Calculated properties

PBEsol gives a EuTe(001) slab (Fm-3m) (d_slab = 12.7 Å) a nearest-neighbor distance averaged over all atoms of 3.153 Å, a distance between the top and bottom atomic planes of the slab of 9.773 Å and a smallest interatomic separation of 3.116 Å.

PBEsol predicts that an Al2B3P5(010) slab (Cm) (d_slab = 5.1 Å) has a nearest-neighbor distance averaged over all atoms of 2.012 Å, a distance between the top and bottom atomic planes of the slab of 4.372 Å and a smallest interatomic separation of 1.897 Å.

PBEsol predicts that a Ga4AlSb5(11-20) slab (R3m) (d_slab = 8.7 Å) has a nearest-neighbor distance averaged over all atoms of 2.641 Å, a distance between the top and bottom atomic planes of the slab of 7.181 Å and a smallest interatomic separation of 2.627 Å.

PBE gives a PbGe(110) slab (F-43m) (d_slab = 9.1 Å) a nearest-neighbor distance averaged over all atoms of 2.777 Å, a distance between the top and bottom atomic planes of the slab of 7.546 Å and a smallest interatomic separation of 2.753 Å.

PBEsol predicts that the (11-20) surface of Ta2BP (R-3m) (10.0 Å film) has a nearest-neighbor distance averaged over all atoms of 2.279 Å, a distance between the top and bottom atomic planes of the slab of 8.947 Å and a smallest interatomic separation of 2.155 Å.

PBEsol gives a SnGeS2(010) slab (Cm) (d_slab = 3.9 Å) a nearest-neighbor distance averaged over all atoms of 2.488 Å, a distance between the top and bottom atomic planes of the slab of 2.195 Å and a smallest interatomic separation of 2.429 Å.

PBEsol gives the (110) surface of ScVAl2 (Pmmm) (6.9 Å film) a nearest-neighbor distance averaged over all atoms of 2.626 Å, a distance between the top and bottom atomic planes of the slab of 5.115 Å and a smallest interatomic separation of 2.441 Å.

PBE gives the (110) surface of PtPdSi (F-43m) (8.1 Å film) a nearest-neighbor distance averaged over all atoms of 2.440 Å, a distance between the top and bottom atomic planes of the slab of 6.059 Å and a smallest interatomic separation of 2.415 Å.

LDA predicts that the (001) surface of ZrS (P4/nmm) (5.4 Å film) has a nearest-neighbor distance averaged over all atoms of 2.568 Å, a distance between the top and bottom atomic planes of the slab of 3.168 Å and a smallest interatomic separation of 2.568 Å.

PBE+D3(BJ) predicts that an isolated sheet of Mg2SnBr6 (C2/m) (2L) has a nearest-neighbor distance averaged over all atoms of 2.714 Å, a vertical height h between the lowest and highest atoms of 9.744 Å and a mean interlayer distance of 6.365 Å.

PBE+D3(BJ) gives an isolated sheet of HfSe2 (P63/mmc) (1L) a nearest-neighbor distance averaged over all atoms of 2.694 Å, a vertical height h between the lowest and highest atoms of 3.370 Å and an a of 3.641 Å.

PBEsol predicts that the (10-10) surface of Zr2TiN3 (P-3m1) (8.2 Å film) has a nearest-neighbor distance averaged over all atoms of 2.081 Å, a distance between the top and bottom atomic planes of the slab of 6.987 Å and a smallest interatomic separation of 1.919 Å.

PBEsol gives a WRuO4(100) slab (Cmmm) (d_slab = 13.5 Å) a nearest-neighbor distance averaged over all atoms of 1.905 Å, a distance between the top and bottom atomic planes of the slab of 13.36 Å and a smallest interatomic separation of 1.780 Å.

PBEsol predicts that the (010) surface of In2Ga3P2As3 (Imm2) (6.1 Å film) has a nearest-neighbor distance averaged over all atoms of 2.457 Å, a distance between the top and bottom atomic planes of the slab of 4.584 Å and a smallest interatomic separation of 2.372 Å.

PBEsol gives a Ta2VC3(001) slab (Immm) (d_slab = 9.2 Å) a nearest-neighbor distance averaged over all atoms of 2.108 Å, a distance between the top and bottom atomic planes of the slab of 7.630 Å and a smallest interatomic separation of 2.060 Å.

PBE+D3(BJ) predicts that an isolated sheet of In6TeSSe4 (Cm) (1L) has a nearest-neighbor distance averaged over all atoms of 2.643 Å, a vertical height h between the lowest and highest atoms of 5.656 Å, an a of 4.043 Å and a unit cell dimension b of 20.90 Å.